First-principles data

Task: estimate the r2SCAN meta-GGA result for NiMoN2 (space group P63/mmc).
Answer: formation energy -0.27 eV/atom